Calculated properties

Task: estimate the HSE06 ΔSCF on r2SCAN geometries result for an In atom (with a share of the trapped electrons; neighbours O at 2.14, 2.18, 2.30 and 2.32 Å; nearest metal Ga at 2.61 Å; 1.52 Å from the defect) at an O vacancy holding one H (charge -1; as H on metal; the missing O was bonded to 1 In, 1 Ga and 1 Zn; nearest metals In at 1.5 Å, Ga at 1.6 Å, Ga at 2.6 Å, Ga at 3.5 Å and Ga at 3.6 Å) in InGaZnO$_4$ in the amorphous phase (remark: not checked against measurements; a learned potential made the glass; the structure isn't a minimum in HSE06; metals trap two of the electrons, and in HSE06 such forms are almost never as stable as charge +1; without the cell's charged background, about 0.2 eV higher per unit of positive charge).
Answer: In 3d core-level binding energy shift relative to the In average in the defect-free film -0.53 eV